Calculated properties

With DD-PBE0 on HSE06 geometries, we obtain for Mg on Si's site next to interstitial C in 4H-SiC (P63mc) (4H polytype, charge +1, spin 1/2, on the quasi-cubic site of Si, about Cs symmetry, nucleus: C with 3 C at 1.52 to 1.66 Å and 1 Mg at 1.91 Å, part of the defect and with the most spin) a carbon-13 contact hyperfine coupling of 170 MHz, a dipolar ¹³C hyperfine coupling constant T (A∥ = a_iso + 2T) of 53.7 MHz and a spin-up minus spin-down electron count in the atom's Voronoi cell of 0.501 electrons.